First-principles data

Crystal & System & Theory & Remark & Result \\
\hline
(Be, Si)-codoped w-AlN with Be on 8.33% and Si on 8.33% of cation sites & unstressed, one Al40Be4Si4N48 SQS, +P to −P along the lowest unconstrained path located, 48 f.u. switched & r2SCAN+rVV10 & not checked against measurements & barrier height for polarization switching 77.8 meV per formula unit \\
polar orthorhombic (Pca21) ZrO2 with Zn on 3.12% of the cation sites and compensating vacancies on 1.56% of the O sites & (111) layer under equibiaxial strain of +2%, one Zr31ZnO63 special quasi-random cell, domain-wall-free switching through Pbcm with oxygen displaced across the cation layers & r²SCAN & not checked against measurements & barrier height for polarization switching 149.8 meV per formula unit; energy difference between the reversed and initial states at fixed dopant positions -2.3 meV per formula unit; spontaneous polarisation along c, taken as half the switched charge 72.1 μC/cm2 \\
polar orthorhombic (Pca21) Hf0.5Zr0.5O2 with N on 3.12% of the anion sites and compensating vacancies on 1.56% of the O sites & (111) film at +2% biaxial strain, one quasi-random Hf16Zr16O61N2 cell, uniform polarization reversal with the polar and spacer layers swapping roles & DFT-LDA & not checked against measurements & barrier height for polarization switching 45.1 meV per formula unit; energy difference between the reversed and initial states at fixed dopant positions 30.9 meV per formula unit; spontaneous polarisation along c, taken as half the switched charge 48.4 μC/cm2 \\
(B, Y)-codoped w-AlN with B on 4.17% and Y on 4.17% of cation sites & unstressed, one Al44B2Y2N48 SQS, uniform polarity inversion across the flat-layer hexagonal state & HSE06 on r2SCAN+rVV10 geometries & not checked against measurements & barrier height for polarization switching 259.7 meV per formula unit \\
Hf0.5Zr0.5O2 in the polar orthorhombic Pca2_1 structure with Mg replacing 3.12% of the cations and O vacancies on 1.56% (compensating) and 1.56% (uncompensated) of the O sites & stress-free, single Zr16Hf15MgO62 special quasirandom structure, collective polarization reversal through the Pbcm intermediate with oxygen crossing the cation planes & r2SCAN+rVV10 & not checked against measurements & barrier height for polarization switching 141.8 meV per formula unit; energy difference between the reversed and initial states at fixed dopant positions 7.5 meV per formula unit; spontaneous polarisation along c, taken as half the switched charge 66.5 μC/cm2 \\
polar o-Hf0.5Zr0.5O2 with 12.5% of the cations replaced by Ce & (001) film, equibiaxial strain 0%, one SQS realization (Hf14Zr14Ce4O64), lowest unconstrained path found for polarization switching in 32 f.u. & r²SCAN & not checked against measurements & barrier height for polarization switching 37.0 meV per formula unit \\
Pca2₁ ZrO2 with Ca on 3.12% and W on 3.12% of the cation sites & stress-free, single Zr30CaWO64 special quasirandom structure, collective polarization reversal through the Pbcm intermediate with oxygen crossing the cation planes & r²SCAN & not checked against measurements & barrier height for polarization switching 141.8 meV per formula unit; energy difference between the reversed and initial states at fixed dopant positions 0.1 meV per formula unit; spontaneous polarisation along c, taken as half the switched charge 69.2 μC/cm2 \\
polar orthorhombic (Pca21) HfO2 with La on 6.25% of the cation sites and compensating vacancies on 1.56% of the O sites & (001) epitaxial film, biaxial strain of 0%, alloy modelled by one Hf30La2O63 SQS, spatially uniform switching where the spacer layers turn polar and the polar layers turn into spacers & r2SCAN+rVV10 & not checked against measurements & barrier height for polarization switching 53.2 meV per formula unit; energy difference between the reversed and initial states at fixed dopant positions 31.8 meV per formula unit; spontaneous polarisation along c, taken as half the switched charge 47.5 μC/cm2 \\
polar orthorhombic (Pca21) Hf0.5Zr0.5O2 with Tb on 6.25% of the cation sites and compensating vacancies on 1.56% of the O sites & zero stress, one Hf15Zr15Tb2O63 SQS supercell, coherent switching path through the t-phase & GGA-PBEsol & not checked against measurements & barrier height for polarization switching 45.7 meV per formula unit; energy difference between the reversed and initial states at fixed dopant positions 17.8 meV per formula unit; spontaneous polarisation along c, taken as half the switched charge 49.3 μC/cm2 \\
polar orthorhombic (Pca21) Hf0.5Zr0.5O2 with Lu on 6.25% of the cation sites and compensating vacancies on 1.56% of the O sites & (111) film at +2% biaxial strain, one quasi-random Hf15Zr15Lu2O63 cell, uniform polarization reversal through the tetragonal structure & r²SCAN & not checked against measurements & barrier height for polarization switching 30.7 meV per formula unit; energy difference between the reversed and initial states at fixed dopant positions 6.9 meV per formula unit; spontaneous polarisation along c, taken as half the switched charge 41.8 μC/cm2 \\
polar orthorhombic (Pca21) HfO2 with In on 6.25% of the cation sites and compensating vacancies on 1.56% of the O sites & ε = 0% (biaxial), (001) film, Hf30In2O63 SQS supercell, uniform P reversal along the tetragonal-mediated path & DFT-LDA & not checked against measurements & barrier height for polarization switching 63.3 meV per formula unit; energy difference between the reversed and initial states at fixed dopant positions -0.8 meV per formula unit; spontaneous polarisation along c, taken as half the switched charge 52.7 μC/cm2 \\
Pca2₁ ZrO2 with an uncompensated oxygen-vacancy concentration of 3.12% of the O sublattice & (111) film, -2% biaxial strain, Zr32O62 supercell, uniform switching with polar and spacer layers exchanging roles & GGA-PBEsol & not checked against measurements & barrier height for polarization switching 36.5 meV per formula unit; energy difference between the reversed and initial states at fixed dopant positions 12.4 meV per formula unit; spontaneous polarisation along c, taken as half the switched charge 60.4 μC/cm2 \\